DFT results

compound & space group & system & method & remark & result \\
\hline
hafnon (HfSiO₄) & - & iron-for-hafnium substitution, charge -1, spin 5/2, about D2d symmetry, nucleus: O with 1 Si at 1.63 Å and 2 Hf at 2.12 to 2.27 Å, 4.49 Å from the atom with the most spin, mean of 4 alike & r2SCAN on HSE06 geometries & - & quadrupolar coupling constant χ of oxygen-17 -2.73 MHz; local spin population from Voronoi analysis 0.006 electrons \\
alpha-Al₂O₃ & #167 & rhodium-for-aluminum substitution, charge +2, spin 1, about C1 symmetry, nucleus: O with 3 Al at 1.88 to 2.03 Å and 1 Rh at 1.94 Å, 1.94 Å from the atom with the most spin & r2SCAN on HSE06 geometries & the sign means little, as η is near 1 & quadrupolar coupling constant χ of oxygen-17 -5.12 MHz \\
rutile GeO₂ & - & tungsten-for-germanium substitution, charge +1, spin 1/2, about D2h symmetry, nucleus: O with 2 Ge at 1.89 to 1.94 Å and 1 W at 1.94 Å, 1.94 Å from the atom with the most spin, mean of 4 alike & r2SCAN on HSE06 geometries & - & quadrupolar coupling constant χ of oxygen-17 3.91 MHz; local spin population from Voronoi analysis 0.032 electrons \\
o-HfO₂ & #29 & complex of an oxygen vacancy defect and a silicon-for-hafnium substitution, charge +1, spin 1/2, on the O site with 4 Hf at a mean 2.18 Å, about C1 symmetry, nucleus: O with 4 Hf at 2.12 to 2.32 Å, 4.11 Å from the atom with the most spin & DD-PBE0 on HSE06 geometries & the electron may be partly the host's own; the sign means little, as η is near 1 & quadrupolar coupling constant χ of oxygen-17 -1.16 MHz \\
rutile TiO₂ & - & molybdenum-for-titanium substitution, charge -1, spin 3/2, about D2h symmetry, nucleus: O with 2 Ti at 1.90 to 1.92 Å and 1 Mo at 2.06 Å, 2.06 Å from the atom with the most spin, mean of 4 alike & r2SCAN on HSE06 geometries & - & quadrupolar coupling constant χ of oxygen-17 1.61 MHz; local spin population from Voronoi analysis 0.058 electrons \\
ordered Hf₀.₅Zr₀.₅O₂ & #7 & complex of a silicon-for-hafnium substitution and an aluminum-for-zirconium substitution, polar orthorhombic phase, Hf and Zr in alternate (001) planes, charge 0, spin 1/2, about C1 symmetry, nucleus: O with 1 Si at 1.79 Å, 1 Zr at 2.50 Å and 1 Hf at 2.74 Å, with the most spin & r2SCAN on HSE06 geometries & a lower, rearranged state exists & quadrupolar coupling constant χ of oxygen-17 -10.2 MHz; local spin population from Voronoi analysis 0.683 electrons \\
Mg1 O1 & - & complex of a fluorine-for-oxygen substitution and a boron-for-magnesium substitution, charge -1, spin 1/2, about Cs symmetry, nucleus: O with 1 B at 1.41 Å and 5 Mg at 2.01 to 2.42 Å, 1.41 Å from the atom with the most spin & r2SCAN on HSE06 geometries & - & quadrupolar coupling constant χ of oxygen-17 3.20 MHz; local spin population from Voronoi analysis 0.086 electrons \\
cubic Y₂O₃ & #206 & complex of a calcium-for-yttrium substitution and an aluminum-for-yttrium substitution, charge 0, spin 1/2, on the Y site with 6 O at a mean 2.28 Å and the Y site with 6 O at a mean 2.28 Å, about C1 symmetry, nucleus: O with 1 Al at 1.88 Å and 3 Y at 2.40 to 2.59 Å, 2.72 Å from the atom with the most spin & r2SCAN on HSE06 geometries & a lower, rearranged state exists & quadrupolar coupling constant χ of oxygen-17 -2.28 MHz; local spin population from Voronoi analysis 0.127 electrons \\
wurtzite ZnO & P63mc & Ag on Zn's site next to N on O's site, charge +3, spin 1/2, about Cs symmetry, nucleus: O with 4 Zn at 1.98 to 2.01 Å, 4.82 Å from the atom with the most spin & r2SCAN on HSE06 geometries & - & quadrupolar coupling constant χ of oxygen-17 0.97 MHz; local spin population from Voronoi analysis -0.009 electrons \\
Ga1 In1 O4 Zn1 & #10 & complex of a nitrogen-for-oxygen substitution and a nitrogen-for-oxygen substitution, Ga and Zn ordered in rows, charge -1, spin 1/2, on the O site with 2 Ga and 2 Zn at a mean 2.03 Å and the O site with 2 Ga and 2 Zn at a mean 2.03 Å, about C1 symmetry, nucleus: O with 2 Ga at 1.87 to 2.19 Å and 2 Zn at 1.97 Å, 2.77 Å from the atom with the most spin & DD-PBE0 on HSE06 geometries & the sign means little, as η is near 1 & quadrupolar coupling constant χ of oxygen-17 -2.80 MHz \\
beta-Ga₂O₃ & - & complex of a sulfur-for-oxygen substitution and an iron-for-gallium substitution, charge +2, spin 5/2, on the O site with 3 Ga at a mean 1.91 Å and the Ga site with 6 O at a mean 2.00 Å, about C1 symmetry, nucleus: O with 3 Ga at 1.88 to 2.13 Å and 1 Fe at 2.02 Å, 2.02 Å from the atom with the most spin & r2SCAN on HSE06 geometries & - & quadrupolar coupling constant χ of oxygen-17 -2.69 MHz; local spin population from Voronoi analysis 0.108 electrons \\
monoclinic ZrO₂ & #14 & cobalt-for-zirconium substitution, charge -2, spin 3/2, about C1 symmetry, nucleus: O with 2 Zr at 1.99 to 2.07 Å and 1 Co at 2.10 Å, 2.1 Å from the atom with the most spin & r2SCAN on HSE06 geometries & - & quadrupolar coupling constant χ of oxygen-17 -1.41 MHz; local spin population from Voronoi analysis 0.036 electrons \\
O4 Si1 Zr1 & #141 & complex of a nitrogen-for-oxygen substitution and a nitrogen-for-oxygen substitution, charge -1, spin 1/2, about C1 symmetry, nucleus: O with 1 Si at 1.62 Å and 2 Zr at 2.21 to 2.24 Å, 2.87 Å from the atom with the most spin & DD-PBE0 on HSE06 geometries & this charge is never the stable one; the sign means little, as η is near 1 & quadrupolar coupling constant χ of oxygen-17 2.58 MHz \\
alpha-quartz SiO2 & P3221 & C on O's site next to interstitial Li, charge 0, spin 1/2, about C1 symmetry, nucleus: O with 2 Si at 1.61 to 1.62 Å, 2.8 Å from the atom with the most spin & r2SCAN on HSE06 geometries & - & quadrupolar coupling constant χ of oxygen-17 -4.96 MHz; local spin population from Voronoi analysis 0.030 electrons \\